* encounter complex of Ru(CO)₄ and PH₃ en route to the oxidative-addition product RuH(PH₂)(CO)₄ in the gas phase, total electron spin 0: PW6B95-D3(BJ)//ωB97X-D3(BJ) (remark: not checked against measurements) enthalpy at 298 K relative to the separated reactants -112.7 kJ/mol
* product complex of the gas-phase ligand exchange Zr(N(CH3)2)4 + SiH2Cl2 → Zr(N(CH3)2)3Cl + SiH2ClN(CH3)2, total electron spin 0: PBE0-D3(BJ)//ωB97X-D3(BJ) (remark: not checked against measurements) enthalpy at 298 K relative to the separated reactants -138.6 kJ/mol
* product complex of the gas-phase reaction CoCp(CO)2 + SiH(OSiH3)3 → CoH(CO)2 + Si(OSiH3)3(cyclo[CHCHCHCHCH]), singlet; second reactant: a molecular model of a hydride; surface modeled: silica: PW6B95-D3(BJ)//ωB97X-D3(BJ) (remark: not checked against measurements) enthalpy at 298 K relative to the separated reactants 77.0 kJ/mol
* reactant complex of the gas-phase oxidative addition Rh(MeCp) + HBr → RhH(MeCp)Br, triplet spin state: PW6B95-D3(BJ)//ωB97X-D3(BJ) (remark: not checked against measurements) enthalpy at 298 K relative to the separated reactants -57.4 kJ/mol
* product complex of the gas-phase ligand exchange Cu(hfac)(cod) + AlH3 → CuH(cod) + AlH2(hfac), singlet; cod: 1,5-cyclooctadiene, hfac: hexafluoroacetylacetonate: r2SCAN-D4//ωB97X-D3(BJ) (remark: not checked against measurements) enthalpy at 298 K relative to the separated reactants -200.3 kJ/mol
* reactant complex of the gas-phase abstraction Ni(Me-amd)2 + OH → Ni(CH3NC(CH2)NCH3)(Me-amd) + H2O, doublet; Me-amd: N,N'-dimethylacetamidinate: r2SCAN-D4//ωB97X-D3(BJ) (remark: not checked against measurements) enthalpy at 298 K relative to the separated reactants -198.1 kJ/mol
* precursor complex in the gas-phase ligand metathesis of RhCl₃ with BBr₃ giving RhBrCl₂ and BBr₂Cl, total electron spin 0: ωB97M-V//ωB97X-D3(BJ) (remark: not checked against measurements; a ground state's spin is unsure) enthalpy at 298 K relative to the separated reactants -69.1 kJ/mol
* pre-reactive complex for the protonolysis reaction ReCl₅ + HCOOH → Re(HCOO)Cl₄ + HCl in the gas phase, triplet spin state: ωB97M-V//ωB97X-D3(BJ) (ωB97X-V for some structures) (remark: not checked against measurements; strong spin-orbit coupling is left out) enthalpy at 298 K relative to the separated reactants -74.9 kJ/mol